monoclinic hafnia, As substitutional on O (AsO), on the O site with 3 Hf neighbours at a mean 2.08 Å, net spin 0 μB at charge +7 and 1 μB at charge +6 / hybrid DFT (HSE06) (remark: it has rearranged away from the named sites; one charge is never the lowest (negative U); an unsure charge correction; such energies were too low in their lab check) / vertical emission energy if radiative (electron capture at charge +7) 1.31 eV
gallium zinc oxide (amorphous, 1 Ga per 2 Zn), Ga atom (neighbours O at 1.87, 1.88 and 1.91 Å; H at 1.52 Å; nearest metal Ga at 3.01 Å; 1.52 Å from the defect) at interstitial H (charge -1; as H on metal; nearest metals Ga at 1.5 Å, Zn at 2.2 Å, Zn at 2.3 Å, Zn at 2.9 Å and Zn at 3.4 Å) / DFT (r2SCAN) (remark: not checked against measurements; a learned potential made the glass; usually not the lowest form at this charge; without the cell's charged background, about 0.2 eV higher per unit of positive charge; with the core hole its sign may differ) / initial-state Ga 1s binding-energy shift (relative to its element's mean in the defect-free film) -0.01 eV / initial-state Ga 1s binding-energy shift (relative to the same atom without the defect) -0.34 eV
dissociation of adsorbed SiH₄ into adsorbed SiH₃ and H on O-precovered Ru(0001) (7.9 O atoms per nm²), 1.02 nm² cell / harmonic transition-state theory on r2SCAN+rVV10//rev-vdW-DF2 (remark: the same calculation in rev-vdW-DF2 missed its lab check on clean surfaces' barriers) / log10 of the backward rate constant in s⁻¹ (300 °C, per site at unit coverages) 13.1 / log10 of the reaction probability per collision from the gas (300 °C, if the layer doesn't block it) 0.0
gas-phase dissociation Pt(allyl)2⁻ (rearranged) → Pt(allyl) + allyl⁻ / ωB97M-V//ωB97X-D3(BJ) (remark: not checked against measurements; the ion is at best metastable) / dissociation energy at 0 K 3.31 eV
gas-phase reaction HfCpCl3 + Si(OOH)(OSiH3)3 → Hf(OOSi(OSiH3)3)CpCl2 + HCl, second reactant: a molecular model of a hydroperoxide; surface modeled: silica / ωB97M-V//ωB97X-D3(BJ) (remark: not checked against measurements; the new group bends back onto the metal, which a surface may not allow) / reaction enthalpy at 298 K -20.8 kJ/mol / Gibbs energy of reaction at 100 °C and 1 bar 8.7 kJ/mol / Gibbs energy of reaction at 200 °C and 1 bar 16.8 kJ/mol / Gibbs energy of reaction at 300 °C and 1 bar 24.7 kJ/mol / Gibbs energy of reaction at 400 °C and 1 bar 32.7 kJ/mol
Si monovacancy near the SiO₂/Si(001) interface (model 3), 8.8 Å into the Si from interface 2, at a site bonded to 4 Si / hybrid DFT (HSE06) (remark: one site in one model; one charge is only metastable; this method missed its lab check) / vertical level above valence band of Si (charge +2 to +1) 0.01 eV / relaxation energy after the vertical transition (charge +2 to +1) 0.20 eV / vertical level above valence band of Si (charge +1 to +2) -0.37 eV / relaxation energy after the vertical transition (charge +1 to +2) 0.18 eV / mass-weighted displacement ΔQ between the charge states (+2/+1) 2.5 amu^½ Å
m-ZrO₂ (1̄01) slab in vacuum (P21/c, 8 cation layers), at -3% biaxial strain, bare / HSE06 on r2SCAN+rVV10 geometries (remark: not checked against measurements; the k-mesh can miss a band edge) / ionisation energy (mean of both faces) 7.29 eV / electron affinity (mean of both faces) 2.08 eV / calculated band gap (counting any surface states) 5.22 eV
gallium zinc oxide (amorphous, 5 Ga per 1 Zn), Ga atom (neighbours O at 1.82, 1.83 and 1.84 Å; nearest metal Ga at 2.80 Å; 1.68 Å from the defect) at an O vacancy holding one H (charge 0; as H on metal; the missing O was bonded to 2 Ga and 1 Zn; nearest metals Ga at 1.7 Å, Ga at 1.8 Å, Zn at 2.4 Å, Ga at 2.9 Å and Ga at 3.1 Å) / LAK on r2SCAN geometries (remark: a learned potential made the glass; this form is never the stable one in HSE06) / net s spin on the atom (in its PAW sphere) 0.027 electrons / net p spin on the atom (in its PAW sphere) 0.067 electrons / net d spin on the atom (in its PAW sphere) 0.020 electrons
B-tantala [C2/c, no. 15], Li in an interstitial position (Liᵢ), with the pure elements as reservoirs / rev-vdW-DF2 with HSE06 band edges (remark: a lower state may be missing; not checked against measurements) / formation energy with Fermi level in mid gap -3.18 eV / most stable charge with Fermi level in mid gap 1 e
reduced-density amorphous InGaZnO₄ (ρ = 4.75 g cm⁻³), O atom (bonded to 1 In and 2 Ga; 3.37 Å from the defect) at interstitial H (charge +1; as a hydroxyl; nearest metals Ga at 2.5 Å, Ga at 2.5 Å, Zn at 2.6 Å, In at 2.9 Å and In at 3.2 Å) / LAK on r2SCAN geometries (remark: such values missed their lab check; a learned potential made the glass; the structure isn't a minimum in HSE06) / quadrupole coupling C_Q of ¹⁷O 4.72 MHz
one H₂O molecule on free-standing single-layer graphene with one N-substituted nanopore (six C atoms of one ring removed, 6 edge C → N) / rev-vdW-DF2 on r2SCAN+rVV10 geometries (remark: r2SCAN+rVV10 missed its lab check on the few such cases measured) / adsorption energy (in its physisorption well, negative if bound) -0.550 eV
perovskite-type BaTiO₃, stress-free, space group R3m, pseudocubic axes a ≤ b ≤ c / DFT (PBEsol) / lattice constant a 3.990 Å / lattice constant b 3.990 Å / lattice constant c 3.991 Å / volume per formula unit 63.53 Å³